First-principles data

compound, symmetry, case, theory, remark, formation energy [eV/atom]
monoclinic Cs2NiRhS4, No. 13, "superlattice, 2/2 stacking", PET-OMat-S (machine-learned potential), -, -0.56
tetragonal Hf2TaNbMn4, No. 123, "superlattice, 1/1 stacking", PET-OMat-S (machine-learned potential), -, -0.20
rhombohedral YNiCuZn, No. 160, -, SevenNet-0 (machine-learned potential), -, -0.33
trigonal BaGe2, No. 164, -, DFT-HSE06, doubtful: it includes the strain energy of another functional's geometry, -0.55
Sr2Ag2PBi, P3m1, -, DFT-HSE06, doubtful: it includes the strain energy of another functional's geometry, -0.70
Fe3CoPd2, P2/m, -, vdW-DF2, doubtful: it includes the strain energy of another functional's geometry, 0.10
hexagonal Pd4TeS, No. 187, "superlattice, 1/1 stacking", r2SCAN+rVV10, -, -0.19
tetragonal Be8CoIrAl2, No. 115, "superlattice, 2/2 stacking", PET-OMat-S (machine-learned potential), -, -0.46
CoSn2, I4/mcm, -, DFT-HSE06, doubtful: it includes the strain energy of another functional's geometry, 0.17
tetragonal TaFe2Pt, No. 123, -, DFT-PBEsol, -, -0.35
trigonal Cs3RbK2BiAs, No. 156, "superlattice, 2/2 stacking", DFT-HSE06, -, -0.37
orthorhombic NbPt2, No. 71, -, BLYP, -, -0.71